Calculated properties

L21 GaCo₂Hf (-1% uniaxial strain along [111]) was studied in MACE-MPA-0 (machine-learned potential), where its lowest zone-centre optic mode frequency (negative when imaginary) equals 184.9 1/cm.
Mg3BN3 in P4/mmm (+2% uniaxial strain along [001], other dimensions held) was studied in r2SCAN meta-GGA, where its lowest zone-centre optic mode frequency (negative when imaginary) equals 153.6 1/cm.